Crystal	System	Method	Remark	Result
adsorbed SiH4 on the distorted bare c-TaN(100) surface	molecular adsorbate, areal density 0.65 nm⁻²	RPBE	distant slab atoms move, so it may depend on the cell's size; the thin slab distorts; the surface is metastable, as it has a lower form; at best metastable, as a reacted form is lower in r2SCAN+rVV10	d_min(Si_ads-N_surf) 1.76 Å
adsorbed SiH4 on clean TiN(100)	molecular adsorbate, areal density 0.86 nm⁻²	vdW-DF2	-	d_min(Si_ads-N_surf) 1.78 Å
SiCl4 adsorbed on Si(100)-(2×1), with one NH2 and one H on each dimer, and every NH2 on the same side of the row	coverage 0.85 per nm², intact	r2SCAN+rVV10	-	d_min(Si_ads-N_surf) 1.99 Å; largest Δd(Si-Cl) on adsorption 0.110 Å
β-phase Si3N4(0001) with 6.0 NH2 and 6.0 NH per square nanometre and SiCl2 adsorbed on it	molecular adsorbate, areal density 0.67 nm⁻²	r2SCAN+rVV10	at best metastable, as a reacted form is lower in r2SCAN+rVV10	d_min(Si_ads-N_surf) 1.93 Å; largest Δd(Si-Cl) on adsorption 0.101 Å